Simulation summary

compound; space group; theory; remark; calculated gap between filled and empty bands at the mesh's k-points, which can be wider than the band gap (0 if under 0.1 eV) [eV]
monoclinic Mn2VMoO8; C2/m; PBE+U; -; 0.00
rhombohedral Mn7ZnO12; R-3; r2SCAN; -; 0.00
orthorhombic LaNi2In4; Pnma; PBE; -; 0.00
orthorhombic SrCoGa; Pbcm; PBE; -; 0.00
cubic HfZr3V2; Fd-3m; PBE; -; 0.00
CsGdCdTe3; Cmcm; PBE+U; -; 1.58
hexagonal ZrCo3B3C; P6_3/m; PBE; -; 0.00
orthorhombic VMoNiGa2; Cmce; PBE; -; 0.00
Na2Tl2Fe2O7; P-3m1; PBE+U; -; 0.00
rhombohedral SrNi2Bi2O8; R-3; r2SCAN; -; 0.00
Pb3Co2Ge4O14; P1; PBE+U; -; 1.52
hexagonal Pd3VCrBi4; P6_3/mmc; PBE; -; 0.00
trigonal Co4Ta2O9; P-3c1; r2SCAN; -; 1.00
Mn6Cu5Zn2; I-42m; PBE; -; 0.00
PrLa4Co10P10; I4/mmm; PBE; 4f levels left out; 0.00
tetragonal Tl2Mn2O3; P4_32_12; PBE+U; -; 1.03